Simulation summary

| Formula | Space group | Case | Functional | Result |
|---|---|---|---|---|
| AgScS2 | P-4m2 | - | MACE-MPA-0+D3(BJ) (machine-learned potential) | lowest optical phonon at the zone centre (negative if imaginary) 18.25 cm⁻¹ |
| TaWMo2N4 | P-3m1 | - | PBEsol | lowest optical phonon at the zone centre (negative if imaginary) 87.54 cm⁻¹; resistivity from phonons at 300 K (in the basal plane) 11.01 μΩ cm; resistivity from phonons at 300 K (along c) 48.90 μΩ cm; electron-phonon coupling constant λ 0.628; electrons' mean free path at 300 K 6.011 nm |
| LaScNi2Sn2 | P-3m1 | +0.75% shear strain between [11-20] and [0001] | r2SCAN | lowest optical phonon at the zone centre (negative if imaginary) 89.71 cm⁻¹ |
| LiSb3O4Cl2 | Amm2 | +3% biaxial strain in the (100) plane | PBE0 | lowest optical phonon at the zone centre (negative if imaginary) 45.55 cm⁻¹ |
| Ba2Cu2In | Immm | - | PBEsol | lowest optical phonon at the zone centre (negative if imaginary) 68.42 cm⁻¹ |
| GaAl4PSb4 | R3m | +3% biaxial strain in the (0001) plane, other dimensions held | r2SCAN | lowest optical phonon at the zone centre (negative if imaginary) 40.26 cm⁻¹ |
| ZrTiTe4 | P2/m | -1.2% biaxial strain in the (100) plane | LDA | lowest optical phonon at the zone centre (negative if imaginary) 85.83 cm⁻¹ |
| Cd2HgZnS4 | R3m | +3% uniaxial strain along [1-100], other dimensions held | Stillinger-Weber (force field) | lowest optical phonon at the zone centre (negative if imaginary) 41.74 cm⁻¹ |